First-principles data

Crystal	Case	Theory	Remark	Result
amorphous organosilicate dielectric (SiCOH) averaging 0.33 methyl groups per silicon atom (simulated as Si30C10O55H30)	one CO molecule, bottleneck of one cell, d(center–nearest atom) = 1.78 Å in the unperturbed host, guest–host d_min = 2.46 Å for O···H	rev-vdW-DF2 on r2SCAN+rVV10 geometries	not checked against measurements; the glass is a bond-switching model; the gas only turns or shifts at the saddle; the top is approximate, as no saddle converged	energy barrier for permeation from the gas phase to the highest saddle point on the most favourable path through the glass 0.05 eV; activation energy for diffusion, from the most stable site to the top of the easiest path through the glass 0.26 eV
non-crystalline SiO2 with 1 mol of OH per 6 mol of Si (simulation cell Si36O75H6)	one H2O molecule, in the ring of 12 Si and 12 O forming one cell's limiting constriction, whose centre lies 2.13 Å from the nearest atom of the undistorted network, shortest contact 1.93 Å for H···O	r2SCAN+rVV10	not checked against measurements; the glass is a bond-switching model; a lower path may be missing	energy barrier for permeation from the gas phase to the highest saddle point on the most favourable path through the glass 0.10 eV; activation energy for diffusion, from the most stable site to the top of the easiest path through the glass 0.85 eV; ZPE correction to the permeation barrier 0.11 eV
densified amorphous SiO2	one Ar atom, at one cell's bottleneck, in a ring of 7 Si and 7 O atoms, centred 1.83 Å from the nearest atom of the undisturbed glass, closest contact Ar to O 2.43 Å	PBE0-D3(BJ) on r2SCAN+rVV10 geometries	not checked against measurements; the glass is a bond-switching model	energy barrier for permeation from the gas phase to the highest saddle point on the most favourable path through the glass 3.15 eV; activation energy for diffusion, from the most stable site to the top of the easiest path through the glass 2.79 eV
amorphous organosilicate dielectric (SiCOH) with a CH2 bridge fraction of 0.25 (model composition Si32C16O48H32)	one N2 molecule, at the bottleneck window of one cell, a ring made up of 12 Si, 3 C and 9 O, centered 1.72 Å from the nearest atom of the guest-free glass, shortest contact r(N···H) = 2.23 Å	r2SCAN on r2SCAN+rVV10 geometries	not checked against measurements; the glass is a bond-switching model	energy barrier for permeation from the gas phase to the highest saddle point on the most favourable path through the glass 0.44 eV; activation energy for diffusion, from the most stable site to the top of the easiest path through the glass 0.52 eV
B/P co-doped amorphous silica (3 B and 2 P per 14 Si, Si28B6P4O75 supercell)	one H2 molecule	rev-vdW-DF2 on r2SCAN+rVV10 geometries	not checked against measurements; the glass is a bond-switching model; in some cells one of the path's saddles is unconfirmed, so the barrier may be too low	overall permeation barrier along the optimal minimum-energy path (MEP) through the glass, referenced to the isolated gas species (5-cell median) 0.31 eV; energy barrier for diffusion along the easiest path through the glass (highest point minus lowest-energy site, median of 5 supercells) 0.45 eV
methyl-terminated OSG (SiCOH) with Me/Si = 1.0 (Si22C22O33H66 cell)	one CO2 molecule, bottleneck of one cell, d(center–nearest atom) = 1.13 Å in the unperturbed host, guest–host d_min = 2.30 Å for O···H	PBE0-D3(BJ) on r2SCAN+rVV10 geometries	not checked against measurements; the glass is a bond-switching model	energy barrier for permeation from the gas phase to the highest saddle point on the most favourable path through the glass 0.51 eV; activation energy for diffusion, from the most stable site to the top of the easiest path through the glass 0.78 eV
amorphous phase of Al2SiO5	one H2O molecule	r2SCAN+rVV10	not checked against measurements; a learned potential made the glass; for the intact gas, which may also react with the glass; in some cells a lower path may be missing, or one of the path's saddles is unconfirmed, so the barrier may be too low	overall permeation barrier along the optimal minimum-energy path (MEP) through the glass, referenced to the isolated gas species (5-cell median) 0.81 eV; E_perm incl. ZPE (top of easiest path through the glass vs. free gas, median of 5 cells) 0.93 eV; energy barrier for diffusion along the easiest path through the glass (highest point minus lowest-energy site, median of 5 supercells) 2.09 eV; E_diff incl. ZPE (top of easiest path through the glass vs. lowest site, median of 5 cells) 2.09 eV
hydrogenated amorphous silicon, with 10% H (modelled as H12Si108)	one NH3 molecule, at one cell's bottleneck, in a ring of 12 Si atoms, centred 2.25 Å from the nearest atom of the undisturbed glass, closest contact H to H 1.79 Å	r2SCAN+rVV10	not checked against measurements; a learned potential made the glass; bonds of the glass change; for the intact gas, which may also react with the glass; another electronic state may be lower; a lower path may be missing	energy barrier for permeation from the gas phase to the highest saddle point on the most favourable path through the glass 2.62 eV; ZPE correction to the permeation barrier 0.08 eV